DFT results

According to HSE06, cubic TlPt3O4 (Fm-3m, cubic) has a theoretical E_g of 2.39 eV.
At the r2SCAN+rVV10 level, Ba3Pb2Se2 (R-3m) shows a theoretical E_g of 0.00 eV.
At the r2SCAN+D4 level, Bi2PoSe2 (R-3m) shows a theoretical E_g of 0.67 eV.
According to HSE06, monoclinic cesium pentatitanate (C2/m, monoclinic) has a theoretical E_g of 4.48 eV.
At the HSE06 level, tetragonal TiGeO4 (I4_1md, tetragonal) shows a theoretical E_g of 3.16 eV.
According to GW (G0W0@r2SCAN), hexagonal NaCaLuH6 (P-6, hexagonal) has a theoretical E_g of 5.26 eV.
In the lab, NaLaW2O8 (I41/a) shows an optical gap of 4.07 eV (powder, UV absorption spectroscopy). At the HSE06 level, scheelite-type sodium lanthanum double tungstate (I-4, tetragonal) shows a theoretical E_g of 5.71 eV.
At the r2SCAN level, monoclinic KTeO2F (Cm, monoclinic) shows a theoretical E_g of 3.34 eV.